First-principles data

r2SCAN+rVV10 gives K2MnP2S6 (space group P21/c) a mean spins with what they induce (Mn) of 5 μB.

r2SCAN meta-GGA gives Y5Ir19P12 (space group P-62m) an electrons per atom (filled shells, Y 4d) of 2.3, a band centre from the Fermi level (filled shells, Y 4d) of -3.77 eV, an electrons per atom (filled shells, Ir 5d) of 7.9, a band centre from the Fermi level (filled shells, Ir 5d) of -4.09 eV, an electrons per atom (filled shells, P 3p) of 3.5 and a band centre from the Fermi level (filled shells, P 3p) of -6.44 eV.

r2SCAN+rVV10 predicts that KTlBr2 (space group P4/mmm) has a band centre from the valence band top (filled shells, Br 4p) of -2.16 eV.

r2SCAN+U predicts that VSbF5 (space group C2/c) has a largest spin moment within a sphere of 2.24 μB, a mean spin splitting in the top 1 eV of filled states of 0.004 eV, a mean spin splitting in the bottom 1 eV of empty states of 0.022 eV and a best other order less best altermagnet of -0.1 meV per magnetic atom.

r2SCAN meta-GGA gives Rb2Y2BiO6 (space group C2/m) an electron density of states mass of 1.3 m_e, an effective density of conduction states at 300 K of 3.8e+19 per cm³, a distance to the next conduction band of its spin of 3.63 eV, a distance to the conduction bottom of the other spin of 3.53 eV, a hole mass of 5.7 m_e and a hole density of states mass of 10 m_e.

r2SCAN+rVV10 predicts that C12H9CdN3O4 (space group P-1) has an electron mass (at 3° from c) of 1.9 m_e and an electron mass (at 7° from [110]) of 7.8 m_e.

r2SCAN meta-GGA predicts that Sc6Rh7Al16 (space group Fm-3m) has a unscreened plasma energy of free electrons of 2.12 eV, a lowest plasmon of 17.53 eV, a sunlight absorbed by an opaque piece of 46 %, a daylight through a 10 nm film of 32 % and a mean interband ε2 from 800 to 2500 nm of 42.

r2SCAN meta-GGA gives YCoAl11 (space group C2/m) a field gradient Vzz (Y) of -1.63 ×10²¹ V/m² and a field gradient's asymmetry (Y) of 0.03.

r2SCAN+U gives RbNaPuBr6 (space group P-31c) a sizes of spin moments (with spin-orbit coupling, Pu) of 3.82 μB and a net spin moment (with spin-orbit coupling) of 3.87 μB per formula unit.

r2SCAN shifted to the HSE06 gap predicts that Li2BeCl4 (space group Pnma) has a refractive index at long wavelengths of 1.69, an electronic permittivity of 2.86, a refractive index at 589 nm of 1.71, a birefringence at long wavelengths of 0.009, a birefringence at 589 nm of 0.009 and a Abbe number of 54.

r2SCAN meta-GGA predicts that Rh4Sn3Bi (space group Pm) has an elastic constant (C11) of 235 GPa, an elastic constant (C12) of 130 GPa, an elastic constant (C13) of 111 GPa, an elastic constant (C22) of 155 GPa, an elastic constant (C23) of 99.9 GPa and an elastic constant (C33) of 133 GPa.

r2SCAN+U+rVV10 shifted to the HSE06 gap predicts that NH4MnCl3 (space group P21/c) has a refractive index at long wavelengths of 1.71, an electronic permittivity of 2.93, a refractive index at 589 nm of 1.74, a birefringence at long wavelengths of 0.003, a birefringence at 589 nm of 0.003 and a Abbe number of 42.

r2SCAN+rVV10 predicts that Na2DyTmTe4 (space group P2/m) has an electron mass (at 3° from a) of 0.40 m_e, an electron mass (along b) of 0.41 m_e and an electron mass (at 3° from the normal to the ab plane) of 0.66 m_e.

r2SCAN meta-GGA predicts that SrCu2In3 (space group P6/mmm) has a states at the Fermi level per eV per atom of its element (Sr 4d) of 0.36, a states at the Fermi level per eV per atom of its element (Cu 3d) of 0.079, a states at the Fermi level per eV per atom of its element (In 5s) of 0.058 and a states at the Fermi level per eV per atom of its element (In 5p) of 0.32.

r2SCAN meta-GGA gives NaYbSiO4 (space group Pnma) a mean Bader basin volume (Na) of 8.1 Å³, a mean Bader basin volume (Yb) of 12.8 Å³, a mean Bader basin volume (Si) of 2.8 Å³ and a mean Bader basin volume (O) of 16.3 Å³.

r2SCAN meta-GGA gives Na3CrV2S6 (space group C2/m) an effective density of valence states at 300 K of 1.2e+20 per cm³, a distance to the next valence band of its spin of 0.12 eV and a distance to the valence top of the other spin of 0.72 eV.